DFT results

Task: estimate the MACE-MPA-0+D3(BJ) (machine-learned potential) result for CuGaTeS (Cc).
Answer: S-wave velocity of the polycrystalline material 2.087 km s⁻¹ and Debye temperature (elastic) 247.2 K

Task: estimate the MACE-MPA-0 (machine-learned potential) result for CsRbLi$_{2}$Mo$_{2}$O$_{8}$ (P3).
Answer: S-wave velocity of the polycrystalline material 2.071 km s⁻¹ and Debye temperature (elastic) 253.8 K